{"compound": "tetragonal GaAl3N4", "space_group": "P-4m2, tetragonal", "system": "-1.2% biaxial strain in the (110) plane", "method": "DFT (r2SCAN)", "strain perpendicular to the (110) plane [%]": 1.225}
{"compound": "cassiterite (stannic oxide)", "system": "-2.4% biaxial strain in the (110) plane", "method": "DFT-PBE", "strain perpendicular to the (110) plane [%]": 0.885}
{"compound": "tetragonal In2PAs", "space_group": "P-4m2, tetragonal", "system": "+1.6% biaxial strain in the (110) plane", "method": "DFT-PBEsol", "strain perpendicular to the (110) plane [%]": -1.773}
{"compound": "tetragonal lanthanum copper oxysulfide", "space_group": "P4/nmm, tetragonal", "system": "+0.5% biaxial strain in the (110) plane", "method": "DFT-PBE", "strain perpendicular to the (110) plane [%]": -0.389}
{"compound": "tetragonal FePtNi6", "space_group": "P4/mmm, tetragonal", "system": "+0.5% biaxial strain in the (110) plane", "method": "DFT-PBEsol", "strain perpendicular to the (110) plane [%]": -0.349}
{"compound": "tetragonal AlBN2", "space_group": "P-4m2, tetragonal", "system": "+1% biaxial strain in the (110) plane", "method": "DFT-PBEsol", "strain perpendicular to the (110) plane [%]": -0.956}
{"compound": "tetragonal Sc3In2N5", "space_group": "I4/mmm, tetragonal", "system": "+0.75% biaxial strain in the (110) plane", "method": "DFT-PBEsol", "strain perpendicular to the (110) plane [%]": -0.512}
{"compound": "LuNi2B2C", "space_group": "I4/mmm", "system": "+3.6% biaxial strain in the (110) plane", "method": "DFT-PBEsol", "strain perpendicular to the (110) plane [%]": -1.629}